DFT results

1. Bi₄V₂O₁₁ [P1̄], Biᵢ: r2SCAN with HSE06 band edges (remark: further charges may be stable) (3+/2+) level's depth below the conduction band minimum 0.87 eV
2. Sb₂S₃ (antimony trisulfide) [P1̄]: r2SCAN + SOC undoped electrical conductivity over relaxation time along the best-conducting direction at 900 K 6.2e-05 ×10¹⁸ per Ω m s, intrinsic conductivity per relaxation time σ/τ at 900 K along the second most conductive axis 4.2e-05 ×10¹⁸ per Ω m s, undoped electrical conductivity normalised by relaxation time τ (third principal axis, 900 K) 1.6e-05 ×10¹⁸ per Ω m s
3. CoNiGe [P6₃/mmc]: r2SCAN + SOC magnetocrystalline anisotropy K 0.17 MJ/m³, magneto-crystalline anisotropy energy E_MCA 0.037 meV per magnetic atom
4. SrGa₂O₄ (strontium gallate) [P2₁/c], Ga_Sr, site 4e at 0.22 0.61 0.23: r2SCAN with HSE06 band edges classical barrier for nonradiative hole capture in charge state 0 0.25 eV